Simulation summary

compound	symmetry	case	functional	remark	energy difference ΔE with respect to the zincblende phase [meV atom⁻¹]
wurtzite aluminum nitride	-	-	GGA-PBE	-	-21.35
zinc selenide (ZnSe)	#129	-	DFT-LDA	-	178.2
wurtzite indium antimonide	-	-	GGA-PBEsol	-	8.55
zinc sulfide (ZnS)	#181	-	PET-MAD-S 1.6 (machine-learned potential)	-	182.2
rock-salt cadmium sulfide	-	initial space group Pmmn	r2SCAN+rVV10	doubtful: it includes the strain energy of another functional's geometry	40.03
MnN	P63mc	-	PET-OMat-S (machine-learned potential)	-	104.2
2H-silicon carbide	-	starting prototype: wurtzite	GGA-PBEsol	-	2.01
rock-salt magnesium telluride	-	initial structure: rock salt	GGA-PBE	doubtful: it includes the strain energy of another functional's geometry	64.99